DFT results

1. ordered Zr₀.₅Ti₀.₅O₂ (Pmmm), +1.2% [010] uniaxial strain: r2SCAN meta-GGA lattice parameter along the a axis 3.113 angstrom, b lattice parameter 6.769 angstrom, length of lattice vector c 6.736 angstrom, ρ 4.752 g/cm^3, nearest-neighbor distance averaged over all atoms 2.015 angstrom, shortest O–X distance (X in the first shell) 1.986 angstrom [experimental value: unstrained Zr0.5Ti0.5O2 (orthorhombic, Pbcn): density 5.15 g/cm³ (theoretical density from unit cell)]
2. C₄HN₅ (P2₁/c): HSE06+D3(BJ) calculated energy band gap 5.17 eV